* orthorhombic Cu2FeGe3 (space group Cmmm, orthorhombic): SOGGA D(E) averaged from about 0.4 eV below to about 0.4 eV above EF 0.606 states/eV per atom, spin polarization near the Fermi level -5.24 %, maximum atom-resolved spin moment 0.672 μB
* orthorhombic Sr2PbGe2 (space group Cmmm, orthorhombic), (100)-oriented surface, slab thickness = 6.0 Å: DFT-r2SCAN vacuum work function 3.3 eV
* tetragonal Pb2Sn2S3Se (space group P4mm, tetragonal), (110)-oriented surface, slab thickness = 8.8 Å: HISS+SOC calculated smallest direct gap 0.990 eV
* rhombohedral Hf4MoC5 (space group R-3m, rhombohedral), neutral vacancy on the C sublattice (site 2 of 3), 30-atom supercell, referenced to the pure elements: TM (remark: doubtful: it includes the strain energy of another functional's geometry) E_f 1.6 eV
* Zn13AgTi14O42 (space group R3): r²SCANh calculated widest DOS gap near the Fermi level EF 2.804 eV, calculated energy of the lowest unoccupied state relative to the highest occupied state 0.000 eV, maximum atom-resolved spin moment 0.439 μB
* monoclinic Mg2Hf2Pt3 (space group Cm, monoclinic): DFT-PBEsol (remark: doubtful: it relaxed to a cell whose proportions differ from the given one's by over 8%) D(E) averaged from about 0.4 eV below to about 0.4 eV above EF 0.389 states/eV per atom
* monoclinic RhAsP (space group P2_1/c, monoclinic), (110)-oriented surface, slab thickness = 8.0 Å: HSEsol calculated band gap 0.0 eV
* Ba2YAuO6 (space group Fm-3m): r²SCAN+rVV10 calculated widest DOS gap near the Fermi level EF 2.186 eV, calculated energy of the lowest unoccupied state relative to the highest occupied state 2.186 eV
* InSbSe3, neutral Se vacancy (next to 1 In and 2 Sb) in a sheet, 20-atom cell: mBEEF VBM depth below vacuum 5.1 eV
* tetragonal Li2VGeO5 (space group P4/nmm, tetragonal), Mg substitutional on Li, 25% Mg-doped: HISS calculated energy of the lowest unoccupied state relative to the highest occupied state 3.343 eV, M_tot per cell 3 μB, maximum atom-resolved spin moment 1.570 μB
* tetragonal Ag7Cu (space group I4/mmm, tetragonal), neutral interstitial Cu, 32-site supercell: DFT-r2SCAN D(E) averaged from about 0.4 eV below to about 0.4 eV above EF 0.264 states/eV per atom
* PtAl4Si (space group R-3m): DFT-HSE06 D(E) averaged from about 0.2 eV below to about 0.2 eV above EF 0.256 states/eV per atom
* rhombohedral Mn2Fe5Co (space group R3m, rhombohedral), Ni substitutional on Fe (site 5 of 5), 5% Ni-doped: DFT-r2SCAN (remark: doubtful: the cells may be in different spin or electronic states, so their differences needn't come from the stated change) D(E) averaged from about 0.4 eV below to about 0.4 eV above EF 0.757 states/eV per atom, M_tot per cell 89.68 μB
* cubic CrIr3 (space group Pm-3m, cubic), Ru substitutional on Cr, 1 out of 8: DFT-r2SCAN unit cell dimension a 3.810 Å, mean distance between the dopant and its 12 nearest neighbours 2.693 Å, relative variation of the volume per atom 0.326 %
* orthorhombic In5Ge (space group Cmmm, orthorhombic): DFT-HSE06 (remark: doubtful: it includes the strain energy of another functional's geometry) enthalpy of formation 0.1 eV per atom
* Y5Ru4Ni (space group P4/mmm), (101) surface, 9.9 Å film: MACE-MPA-0 (machine-learned potential) surface energy γ 1.6 J/m2
* rhombohedral Na3LaCl6 (space group R-3, rhombohedral), (11-20)-oriented surface, slab thickness = 7.0 Å: PBEsol+D3(BJ) VBM depth below vacuum 6.7 eV
* Fe4Pt3Ni (space group P4/mmm), Cu substituting for Pt (site 2 of 2), 16.7% Cu: PBEsol+DMFT largest persistent d-electron local moment in the paramagnet 2.586 μB, largest equal-time local magnetic moment of any d shell 2.807 μB
* hexagonal Sc5Si3 (space group P6_3/mcm, hexagonal), Fe substitutional on Si, 1 out of 12: PET-OMat-S (machine-learned potential) substitution energy E_sub 2.3 eV
* Sc5Pd2Au (space group I4/mcm), Zr substituting for Sc (12-fold site), 1 in 20: r²SCAN-L D(E) averaged from about 0.4 eV below to about 0.4 eV above EF 1.158 states/eV per atom
* YScAgCu (space group P4mm), Pd substituting for Cu, 1 in 8: PET-MAD-S 1.6 (machine-learned potential) substitution energy E_sub -1.3 eV
* Zr3Au2Al (space group Fd-3m): DFT-r2SCAN enthalpy of formation -0.5 eV per atom
* monoclinic Bi4Sb2Se4Te5 (space group Cm, monoclinic), sheet, 1-layer slab: TASK (remark: doubtful) conduction band minimum below the vacuum level 4.0 eV
* tetragonal Fe3AlSi2 (space group P4/mmm, tetragonal), (110)-oriented surface, slab thickness = 3.9 Å: DFT-HSE06 total magnetic moment per atom 1.3 μ_B/atom